Simulation summary

Within r2SCAN meta-GGA, Tl substituting for Hg in Mg3HgSe4 in P-43m (1 in 4) is found to have an energy of substitution of 0.5 eV.
Within HSE12s, rhombohedral RhNiF6(10-10) in R-3, no. 148 (5.7 Å thick) is found to have a largest atomic spin magnetic moment of 1.833 Bohr magnetons.
hexagonal InCu2Mg in P63/mmc, no. 194 was studied in PET-OMAD-S (machine-learned potential), where its atomic volume equals 16 Å3/atom.
Ti on the Co site in CsCl-type cobalt monosilicide (25% Ti substitution) was studied in r2SCAN meta-GGA, where its density of states within about 0.4 eV of the Fermi energy equals 0.527 states/eV per atom, its spin polarization near the Fermi level equals -27.81 %, its net μ_spin per cell equals 1.697 Bohr magnetons and its largest atomic spin magnetic moment equals 0.709 Bohr magnetons.
A neutral interstitial O atom in trigonal V2Hf3Se9Te in P3m1, no. 156 (45-atom supercell, referenced to the pure elements) was studied in rVV10 (remark: doubtful), where its E_form equals -0.8 eV.
Within r2SCAN+rVV10, tetragonal NiK3O2(100) in P42/mnm, no. 136 (6.0 Å thick) is found to have an ionisation energy of 1.8 eV.
Au on the Pd site (site 2 of 4) in tetragonal Al2Pd9Nb in P4/mmm, no. 123 (site fraction 1/36) was studied in GGA-PBEsol (remark: doubtful), where its density of states within about 0.4 eV of the Fermi energy equals 0.420 states/eV per atom.
Within GGA-PBEsol, a neutral Cr vacancy (8-fold site) in tetragonal RhCr8 in I4/mmm, no. 139 (Rh-rich environment, 27 atoms per supercell) is found to have an E_form of 1.9 eV.